crystal  symmetry  system  functional  remark  result
aqueous cleavage of the Si-O bond of Si(OH)3-OB(OH)3⁻ (a cluster model of borosilicate glass) by water  -  in neat water with 3 additional explicit waters, associative route  r2SCAN-D4/SMD//B3LYP-D4  this method missed its lab check; the change with temperature is unreliable  log10 of the Eyring rate per bond in s⁻¹ (80 °C, in pure water) -1.2; log10 of the Eyring rate per bond in s⁻¹ (160 °C, in pure water) -0.3
monoclinic HfO2  -  N–Si complex (N(O)–Si(Hf)), charge +2, spin 1/2, on the O site with 3 Hf at a mean 2.08 Å, about C1 symmetry, nucleus: O with 3 Hf at 2.04 to 2.13 Å, 2.66 Å from the atom with the most spin  r2SCAN on HSE06 geometries  in a test radical the isotropic part was over 25% off the all-electron value  isotropic ¹⁷O hyperfine coupling a -3.68 MHz; axial ¹⁷O hyperfine coupling b (A∥ = a + 2b) -2.21 MHz
Mo  #229  C–vacancy complex, equilibrated vacancies, P_CH4 = P_H2 = 1 bar, provided no compound phase forms  RPBE on rescaled r2SCAN geometries  not checked against measurements  log10 of the solubility in C atoms per host atom (100 °C) -42.5; log10 of the solubility in C atoms per host atom (400 °C) -20.9; log10 of the solubility in C atoms per host atom (800 °C) -10.6
β-Si3N4(0001) surface with 6.0 OH groups and 6.0 NH groups per nm²  -  etch step (*N)2(*NH)Si(OH) + H2O(g) → (*N)2Si(OH)2···*NH2 (H2O adding across the Si-N back bond (to *NH)), 1.50 nm² slab model  HSE06-D3(BJ)//r2SCAN+rVV10  not checked against measurements; the surface is metastable, as it has a lower form  adsorption energy before reaction (negative if bound) -0.58 eV; reaction energy (from the separated reactants to the product) 1.02 eV
reaction of [Cu(H2O)6]²⁺ with C6H5O⁻ in water to give [Cu(C6H5O)(H2O)5]⁺ and H2O  -  ligand, in any protonation state: phenolate  ωB97M-V/SMD//B3LYP-D4 with no outer waters  this method missed its lab check; the method's mean absolute error on like measurements is 8.1 log units  log10 of the binding constant at 25 °C 11.9; standard Gibbs energy of reaction at 25 °C -68.2 kJ/mol
reaction of the F⁻ anion with the silicon nitride model compound Si(NHSiH3)2(OH)-NHSiH3 to break the Si–N bond under aqueous conditions  -  3 additional explicit H₂O, etchant at 1 mol L⁻¹, associative reaction path  ωB97M-V/SMD//B3LYP-D4  this method missed its lab check  electronic energy of the reactant complex relative to the separated reactants -53.1 kJ/mol; electronic energy of the first transition state relative to the separated reactants (Si-F forms) -27.7 kJ/mol; electronic energy of the first intermediate relative to the separated reactants (adduct) -53.9 kJ/mol; electronic energy of the second transition state relative to the separated reactants (H transfer) -12.6 kJ/mol; electronic energy of the second intermediate relative to the separated reactants (adduct) -18.8 kJ/mol; electronic energy of the third transition state relative to the separated reactants (Si-N breaks and H transfer) -6.0 kJ/mol
interstitial H near the interface of amorphous SiO2 on amorphous InGaZnO4  -  6.0 Å into the amorphous InGaZnO4 from interface 2, bonded to 1 O at charge +1, bonded to 1 In + 1 Zn at charge -1  TASK  one site in one model; one charge is only metastable; the glass itself may hold the carrier; not converged with the cell's size; the same calculation in HSE06 missed its lab check  transition level above valence band of amorphous InGaZnO4 (+1/-1) 2.78 eV
a-InGaZnO4 (low density, 5.53 g/cc)  -  O atom (bonded to 2 In and 2 Ga; 3.37 Å from the defect) at an O vacancy (charge +2; the missing O was bonded to 2 In and 1 Ga; nearest metals In at 2.4 Å, In at 2.5 Å, Ga at 2.9 Å, Ga at 3.0 Å and Zn at 3.1 Å)  r²SCAN  such values missed their lab check; a learned potential made the glass  quadrupole coupling C_Q of ¹⁷O 3.28 MHz; field-gradient asymmetry η 0.34
second intermediate in the aqueous cleavage of the Ge-O bond of Ge(OH)3-OGeH3 (a cluster model of GeO2) by HF with H3O⁺  -  3 further explicit waters, etchant at 1 mol/L, its parts already together, associative path; at this point: adduct  ωB97M-V/SMD//B3LYP-D4  -  Ge-O Wiberg bond order (bond to the leaving group) 0.46; intrinsic atomic orbital charge on the central Ge 1.78 e; intrinsic atomic orbital charge on the leaving O -0.78 e; Ge-F Wiberg bond order (new bond) 0.48
gaseous InH2Ph  -  name: dihydrido(phenyl)indium  ωB97M-V//ωB97X-D3(BJ)  -  In 5p share of the extra electron's orbital in the relaxed anion 67 %; In 5s share of the extra electron's orbital in the relaxed anion 14 %; H 1s share of the extra electron's orbital in the relaxed anion 7 %; C 2p share of the extra electron's orbital in the relaxed anion 7 %; root-mean-square radius of the extra electron's orbital in the relaxed anion 2.3 Å
hydrogen at the coincidence-lattice interface of molybdenum (110) with the nitrogen-terminated (0001) face of WC-type TaN  -  1 solute per 1.05 nm², 15:14 surface unit cell match, twist angle 0.4°, TaN strain 1.4% and -0.7%  r²SCAN  not checked against measurements; an idealized interface, with no sites tried inside the TaN; the fracture surfaces are metastable  free-surface segregation energy from an interstitial site in bulk Mo (negative if bound) (solute on the Mo fracture surface) -1.50 eV
RhSi  #62  diffusion of interstitial H, over-barrier hopping only, D_min direction, D nearly independent of direction  RPBE + harmonic transition-state theory on rescaled r2SCAN geometries and vibrations  not checked against measurements  log10 of the diffusivity in m²/s (100 °C) -12.4; log10 of the diffusivity in m²/s (400 °C) -9.5; log10 of the diffusivity in m²/s (800 °C) -8.3; activation energy of diffusion (Arrhenius slope at 400 °C) 0.45 eV; log10 of the diffusion prefactor D0 in m²/s (400 °C) -6.1
reaction Ni(CH3CH(CH3)NC(CH3)NC(CH3)CH3)(iPr-amd)* → Ni(iPr-amd)* + CH3CH(CH3)NC(CH3)NC(CH3)CH3* on Al/Ni-terminated NiAl(110)  -  iPr-amd: N,N'-diisopropylacetamidinate  RPBE//rev-vdW-DF2  -  activation barrier from the adsorbed reactant 0.64 eV
RuAl (110) surface, bare before adsorption, with 1.0 × 10¹⁴ I atoms/cm² adsorbed  -  removal of one surface atom as Ru(g), A = 1.00 nm² per surface cell  RPBE//r2SCAN+rVV10  not checked against measurements; an upper bound; its electronic state is in doubt; r2SCAN+rVV10's magnetism here may be an artefact  removal energy (at the easiest site found, with any ligands taken from the surface) 6.76 eV
hydroxylated α-Al2O3(0001), with 15.3 bridging OH per nm²  -  O atom (in C3H8AlO2; bonded to C and Al; accepting an H bond from O) of the adsorbed product of the step O-AlMe(OiPr)* + H2O → O-Al(OH)(OiPr)* + CH4 (earlier: AlMe2(OiPr) monomer binds at O-H and loses Me as CH4), coverage 0.73 per nm²  HSE06 ΔSCF on r2SCAN+rVV10 geometries  not checked against measurements; the product may have lower forms  core-level O 1s binding-energy shift (relative to O bonded to C and Al in gaseous AlMe2(OiPr)) -1.92 eV
(2×2)-O_hcp/Ru(0001) at θ_O = 0.25  -  O atom (bonded to O, and to Ru of the surface) of intact adsorbed O2, adsorption density 0.99 nm⁻²  r2SCAN ΔSCF on r2SCAN+rVV10 geometries  at best metastable, as a reacted form is lower  core-level O 1s binding energy (from the Fermi level, calibrated to one measured line) 530.36 eV
polar orthorhombic (Pca21) ZrO2 with Sn on 6.25% of the cation sites and uncompensated vacancies on 1.56% of the O sites  -  stress-free, one quasi-random Zr30Sn2O63 cell  r2SCAN+rVV10  -  volume per cation site 33.98 Å³; mean polar displacement of the anions from their fluorite sites 0.276 Å
the reaction chain-C6* → 2 CCC* on Si-terminated C54-TiSi2(111)  -  chain-C6: a chain of bare carbon atoms  RPBE//rev-vdW-DF2  not checked against measurements; the surface itself rearranges  reaction energy (each species adsorbed separately) 0.34 eV
otherwise H-covered Si(001)-2×1  -  reaction P(SiH3)3(g) → P(SiH3)2* + SiH3* (dissociative adsorption) at the two atoms of one dimer (bare Si and bare Si), 2.36 nm² cell  r2SCAN+rVV10  not checked against measurements  adsorption energy before reaction (negative if bound) -1.40 eV; reaction energy (from the separated reactants to the product) -2.65 eV
bare W(100) slab  -  recoil ejection of W from the surface, kick along the outward normal to the W atom, which has 9 W-W bonds to the surface and is outermost, 0.80 nm² cell at 0 K  r²SCAN  this method missed its lab check on differences between elements' cohesive energies; r2SCAN probably overstates the slab's magnetism; the free atom's calculated spin isn't the real one's  frozen-atom removal energy (to take neutral W far away with every atom frozen) 7.83 eV
gas-phase dissociation MgCl(SMe)⁺ → MgCl + SMe⁺  -  -  ωB97M-V//ωB97X-D3(BJ)  not checked against measurements  dissociation energy at 0 K 3.62 eV
gaseous Al(CH2tBu)Cl2⁺  -  doublet, cation of: dichloro(neopentyl)aluminium  ωB97X-D3(BJ)  -  Al-C distance (center to ligand) 2.142 Å; Al-Cl distance (center to ligand) 2.045 Å; smallest C-Al-Cl angle 109 degrees; largest C-Al-Cl angle 112 degrees; Cl-Al-Cl angle 132 degrees
hydrogenated amorphous SiCN with 39 atomic percent hydrogen (simulated as Si36N22C28H54)  -  reaction Si-CH3 + HBr → Si-Br + CH4 of one molecule with one Si-CH3 bond, scissile bond of 1.87 Å chosen to give a low-energy transition structure, attacked Si center bearing 1 N and 3 C, departing C bearing 3 H and 1 Si, angled 111°, 111° and 112° from that bond  r2SCAN+rVV10  barely checked against measurements; the glass is a bond-switching model; probably about 0.2 eV too low, to judge by coupled cluster on molecules; the highest of 2 saddles; a higher saddle may lie on the way  transition-state energy (relative to the free gas and the empty glass) 0.42 eV; activation barrier (from the molecule's lowest state beside the bond) 0.68 eV
N_O in amorphous In-Ga-Zn-O (In:Ga:Zn = 3:1:2)  -  nearest neighbors of the original O atom: Ga (1.88 Å), Zn (2.01 Å), In (2.10 Å), In (2.16 Å)  HSE06  a learned potential made the glass; not checked against measurements, and a related check on crystals missed; a single hole may be bound too weakly; one site in one model; may include the glass's own relaxation  effective correlation energy U -1.40 eV